First-principles data

HSE06 run on Pd5CuSn2 (#55), neutral Sn-site vacancy (VSn), 32 atoms per supercell, pure elements as reference (remark: doubtful: it includes the strain energy of another functional's geometry) finished: energy of formation = 2.44 eV
LDA run on BaMnAl3 (Pm-3m), neutral Al vacancy, 40-atom cell, from the pure elements (remark: doubtful: it includes the strain energy of another functional's geometry) finished: energy of formation = 3.10 eV
rVV10 run on Ta2W2S7Te (#1), neutral Ta-site vacancy (VTa) (4-fold site), 24 atoms per supercell, pure elements as reference (remark: doubtful: it relaxed to a cell whose proportions differ from the given one's by over 8%) finished: energy of formation = 3.69 eV
PBEsol run on IrZnIn2 (#194), neutral Ir antisite on the In site (IrIn), 32 atoms per supercell, pure elements as reference finished: energy of formation = 0.46 eV
BEEF-vdW run on CaPtAl (#57), neutral Pt antisite on the Ca site (PtCa), 24 atoms per supercell, pure elements as reference (remark: doubtful: it includes the strain energy of another functional's geometry) finished: energy of formation = 0.67 eV
PBEsol run on Mg6InAl (#123), neutral Mg-site vacancy (VMg) (next to 4 Al and 8 Mg), 32 atoms per supercell, pure elements as reference (remark: doubtful) finished: energy of formation = 0.81 eV
r²SCAN+SOC run on PdAu4Ag5 (#123), neutral Ag-site vacancy (VAg) (site 2 of 3), 40 atoms per supercell, pure elements as reference (remark: doubtful: it includes the strain energy of another functional's geometry) finished: energy of formation = 1.17 eV
PET-OMat-S (machine-learned potential) run on Sc4Al3N7 (Cm), neutral Sc vacancy (site 2 of 4), 42-atom cell, from the pure elements finished: energy of formation = 8.57 eV
HSE06 run on MnWO4 (Cmcm), neutral W vacancy, 36-atom cell, from the pure elements (remark: not the ground state; doubtful) finished: energy of formation = 10.69 eV
MACE-MPA-0 (machine-learned potential) run on BaCa3Se4 (P4/mmm), neutral Ba vacancy, 32-atom cell, from the pure elements finished: energy of formation = 4.51 eV
r²SCAN+D3(BJ)-ATM run on Ba2IrO4 (#123), neutral Ba-site vacancy (VBa), 28 atoms per supercell, pure elements as reference (remark: not the ground state; doubtful: it includes the strain energy of another functional's geometry) finished: energy of formation = 6.77 eV
r²SCAN+rVV10 run on NiAgCu6 (#6), neutral Cu-site vacancy (VCu) (next to 4 Ag, 6 Cu and 2 Ni), 32 atoms per supercell, pure elements as reference (remark: doubtful: it includes the strain energy of another functional's geometry) finished: energy of formation = 0.91 eV
r2SCAN run on RuPt2Ni2Al5 (#99), neutral Pt antisite on the Ni site (PtNi) (14-fold site), 40 atoms per supercell, pure elements as reference finished: energy of formation = -0.81 eV
PET-OMat-S (machine-learned potential) run on TaWMo2S8 (Pm), neutral Mo vacancy (site 1 of 2), 24-atom cell, from the pure elements (remark: doubtful: it includes the strain energy of another functional's geometry) finished: energy of formation = 6.45 eV
r²SCAN+rVV10 run on YNi2Ga (#194), neutral Ni antisite on the Y site (NiY), 32 atoms per supercell, pure elements as reference finished: energy of formation = 3.47 eV
PBEsol run on LaZr2Ga2 (#139), neutral interstitial La (La_i), 25 atoms per supercell, pure elements as reference finished: energy of formation = 2.66 eV
r2SCAN run on V6PtNi (#200), neutral Ni antisite on the Pt site (Ni_Pt), 32 atoms per supercell, pure elements as reference finished: energy of formation = 1.33 eV
SCAN+rVV10 run on Ge7Si7C2 (#8), neutral Ge-site vacancy (VGe) (site 3 of 7), 32 atoms per supercell, pure elements as reference (remark: doubtful: it includes the strain energy of another functional's geometry) finished: energy of formation = 1.84 eV
PBEsol run on SnGe4O9 (#5), neutral Sn antisite on the Ge site (SnGe) (site 1 of 3), 28 atoms per supercell, pure elements as reference finished: energy of formation = 0.48 eV
PBEsol run on K3NaZn2Sn2 (#6), neutral K-site vacancy (VK) (site 2 of 3), 32 atoms per supercell, pure elements as reference finished: energy of formation = 1.27 eV
PBEsol+D3 run on aluminium selenide (Al2Se3) (#156), neutral interstitial Al (Al_i), supercell size: 45 atoms, chemical potential limit: Se-rich (remark: doubtful: it includes the strain energy of another functional's geometry) finished: energy of formation = 3.91 eV
LDA run on Mg3CdSn2O6 (#6), neutral Mg-site vacancy (VMg) (site 1 of 3), 24 atoms per supercell, pure elements as reference (remark: doubtful: it includes the strain energy of another functional's geometry) finished: energy of formation = 4.41 eV
PBEsol run on U2PtC2 (#139), neutral Pt-site vacancy (VPt), 25 atoms per supercell, pure elements as reference finished: energy of formation = 2.66 eV
r2SCAN run on Ca2MnRh3 (#166), neutral Mn-site vacancy (VMn), 36 atoms per supercell, pure elements as reference (remark: doubtful: it includes the strain energy of another functional's geometry) finished: energy of formation = 1.67 eV
r2SCAN run on SrIrRhO6 (#149), neutral O-site vacancy (VO), 27 atoms per supercell, pure elements as reference finished: energy of formation = 2.49 eV
MACE-MPA-0 (machine-learned potential) run on VHf3TaS10 (#156), neutral vanadium antisite on the Hf site (site 1 of 3), 45 atoms per supercell, pure elements as reference (remark: doubtful: it includes the strain energy of another functional's geometry) finished: energy of formation = 2.25 eV
r2SCAN run on Pb4S2SeTe (#2), neutral Se-site vacancy (VSe), 32 atoms per supercell, pure elements as reference finished: energy of formation = 2.54 eV
AM05 run on Zr5Sb3 (#193), neutral Sb antisite on the Zr site (SbZr) (5-fold site), supercell size: 48 atoms, chemical potential limit: Sb-rich (remark: doubtful: it includes the strain energy of another functional's geometry) finished: energy of formation = -1.82 eV
r2SCAN run on potassium pentaselenide (K2Se5) (#12), neutral Se-site vacancy (VSe) (4-fold site), supercell size: 28 atoms, chemical potential limit: K-rich finished: energy of formation = 0.11 eV
HSE06 run on In6AsSb5 (#99), neutral In-site vacancy (VIn) (next to 2 In and 4 Sb), 24 atoms per supercell, pure elements as reference (remark: doubtful: it includes the strain energy of another functional's geometry) finished: energy of formation = 0.02 eV
HSE06 run on In3GaTe3S (Cm), neutral S vacancy, 32-atom cell, from the pure elements (remark: doubtful: it includes the strain energy of another functional's geometry) finished: energy of formation = 2.05 eV
PBEsol run on Na2MnSiSe4 (#81), neutral Mn antisite on the Na site (MnNa) (site 1 of 3), 32 atoms per supercell, pure elements as reference finished: energy of formation = 2.66 eV